Computed values

At the DFT (PBE) level, the (001) face of Nb4N5 [I4/m, no. 87] (8.6 Å film) shows an electron work function of 3.29 eV.

At the DFT (PBEsol) level, the (100) face of WHfTe8 [P422, no. 89] (6.5 Å film) shows an electron work function of 4.68 eV.

At the DFT (PBE) level, the (001) face of ditantalum boride [Pbcn, no. 60] (11.3 Å film) shows an electron work function of 3.47 eV.

According to PBE+rVV10L, a sheet of TiSnS2Se2 [C2/m] (2 layers) has an electron work function of 5.91 eV.

According to DFT (r2SCAN), the (010) face of marcasite-type ruthenium diantimonide [Pnnm, no. 58] (6.7 Å film) has an electron work function of 4.83 eV.

At the DFT (r2SCAN) level, the (010) face of NiTiZrSi3 [Amm2, no. 38] (3.7 Å film) shows an electron work function of 4.23 eV.

According to DFT (PBEsol), a (111) film of Ni (about 12 Å thick, with Pd for the outermost Ni) has an electron work function of 5.33 eV.

According to DFT (PBEsol), the (010) face of ordered PtGe0.5Si0.5 [P21/m, no. 11] (3.6 Å film) has an electron work function of 4.86 eV.

According to DFT (PBEsol), the (100) face of Cu2MoTi [Pmn21, no. 31] (4.4 Å film) (remark: doubtful) has an electron work function of 4.14 eV.

At the revPBE level, the (001) surface of rock-salt LuBi [Fm-3m] (6.2 Å film) shows an electron work function of 3.85 eV.

According to DFT (PBEsol), a film with its surfaces parallel to the (001) planes of FeCo (about 8 Å thick ({110} on the underlying cubic axes), with Ru for the outermost Fe) has an electron work function of 5.03 eV.

At the DFT (PBE) level, the (100) face of Ni2HfSi2 [I4/mmm, no. 139] (3.7 Å film) shows an electron work function of 4.41 eV.